First-principles data

Formula & Symmetry & Case & Theory & Remark & Result & measured \\
\hline
Co4Ni16OsPt19 & I4/m & (121) surface, slab: large & r2SCAN meta-GGA & - & nitrogen adsorption energy calculated with the r²SCAN functional -0.90 eV; oxygen adsorption energy calculated with the r²SCAN functional -0.26 eV; E$_{ads}$(N) − E$_{ads}$(O) (r2SCAN) -0.65 eV & - \\
trigonal Ca$_{8}$Sn$_{2}$Te$_{9}$(01$\bar{1}$3) surface & P$\bar{3}$m1 & - & r2SCAN meta-GGA & may be polar & surface formation energy 0.55 J m⁻² & - \\
orthorhombic SeSiTe & I2$_{1}$2$_{1}$2$_{1}$ & - & r2SCAN+rVV10 & - & theoretical bandgap 1.52 eV & - \\
orthorhombic Cs$_{3}$O$_{4}$Sb & Pnma & neutral v$_{O}$ center & r2SCAN+rVV10 & - & net magnetic moment of the vacancy supercell relative to the pristine supercell 0.00 μB & - \\
tetragonal Cu$_{2}$MgSe$_{4}$Si & I$\bar{4}$2m & - & r2SCAN+rVV10 & - & mass per unit volume 4.75 g/cm3; decomposition energy ΔE$_{d}$ (compound minus competing phases) 22 meV atom⁻¹; E$_{coh}$ per atom 3.84 eV atom⁻¹ & Cu2MgSe4Si (phase not stated): density = 4.676 g/cm³ (single crystal, orthorhombic, calculated from X-ray cell) \\
orthorhombic Cs$_{2}$Pd$_{3}$Se$_{4}$ & Fmmm & - & r2SCAN meta-GGA & - & cell volume per atom 29.6 Å³ per atom & - \\
tetragonal Pt$_{3}$W(001) surface & I4/mmm & - & r2SCAN meta-GGA & - & vacuum work function 4.54 eV & - \\
hexagonal GeHf$_{2}$N & P6$_{3}$/mmc & dilute limit of O doping & r2SCAN meta-GGA & - & E$_{sol}$(O_N) -3.02 eV; solution energy of O on the N site at saturation 2.02 eV; O_N defect relaxation volume ΔV$_{rel}$ -1.0 Å³ & - \\
tetragonal Ag$_{2}$BaSe$_{4}$Si & I$\bar{4}$2m & - & r2SCAN+rVV10 & - & magnetic moment 0.00 μB per atom & - \\
trigonal As$_{2}$Ca$_{3}$Mg$_{2}$Te$_{2}$ & P$\bar{3}$m1 & neutral v$_{Te}$ center & r2SCAN+rVV10 & - & net magnetic moment of the vacancy supercell relative to the pristine supercell 0.00 μB & - \\
cubic ordered In$_{0.25}$Ga$_{0.75}$Sb & P$\bar{4}$3m & - & r2SCAN+rVV10 & - & mass per unit volume 5.62 g/cm3; decomposition energy ΔE$_{d}$ (compound minus competing phases) 14 meV atom⁻¹; E$_{coh}$ per atom 3.06 eV atom⁻¹ & - \\
orthorhombic As$_{2}$GeO$_{7}$(110) surface & Pnn2 & - & r2SCAN+rVV10 & - & electron affinity at the semilocal level 6.91 eV; E$_{vac}$ − E$_{VBM}$ (semilocal DFT) 10.33 eV & - \\
YNi4Zn2 & I4/mmm & (112) surface & RPBE & - & adsorption energy of atomic nitrogen at the GGA-RPBE level -0.10 eV & - \\
trigonal Ni$_{5}$PdTi$_{2}$ & P3m1 & - & r2SCAN meta-GGA & - & magnetic moment 0.00 μB per atom & - \\
orthorhombic AcGeRh$_{2}$ & Cmcm & spin-unpolarized & r2SCAN meta-GGA & - & ΔH$_{f}$ -0.68 eV atom⁻¹ & - \\
monoclinic B$_{2}$O$_{5}$Si & C2 & - & HSE06 hybrid DFT & - & magnetic moment 0.00 μB per atom & - \\